DFT results

Ba2MoZnN [P4/mmm]; SevenNet-l3i5 (machine-learned potential); lowest zone-center optical phonon frequency (negative if imaginary): -448.0 cm^-1
Fe2 P1 Si1 Sr1 [I4mm], in the unit cell of CaFe₂SiP; r2SCAN+rVV10; calculated bandgap energy: 0.00 eV
Ba1 Cu1 Ge3 [I4mm]; MACE-MPA-0 (machine-learned potential); C44: 27.34 GPa; Poisson's ratio (Hill): 0.314; longitudinal wave velocity of the polycrystalline aggregate: 3.717 km/s; polycrystalline shear wave velocity: 1.935 km/s; Debye temperature from elastic constants: 229.9 K
As2 Ba1 Pt1 [Cmcm]; LDA; average DOS within approximately ±0.2 eV of the Fermi level: 0.354 states/eV per atom